DFT results

r²SCAN+rVV10 predicts that Ga₂CrSe₄ (gallium chromium selenide) (P-3m1) has a mean atomic volume of 23.5 A^3/atom. DFT-r2SCAN gives Mg₃NiGa₃ intermetallic (C2/m) a mean atomic volume of 17.8 A^3/atom. r²SCAN+U gives Mg₂ZrV₂O₆ (magnesium zirconium vanadium oxide) (Pnma) a mean atomic volume of 10.8 A^3/atom. DFT-r2SCAN predicts that Ta2N3 (Ia-3) has a mean atomic volume of 11.6 A^3/atom. r²SCAN+rVV10 predicts that Na₃AuGe₅ (sodium gold germanide) (P-62m) has a mean atomic volume of 19.7 A^3/atom. DFT-r2SCAN gives Mo₁₉Si₅B₁₆ (Pmm2) a mean atomic volume of 10.9 A^3/atom. DFT-HSE06 predicts that NaTaW₃O₁₂ (sodium tantalum tungsten oxide) (R-3c) has a mean atomic volume of 16.1 A^3/atom. DFT-r2SCAN gives Ca₅Si₄B₃₀ (Amm2) a mean atomic volume of 11.4 A^3/atom.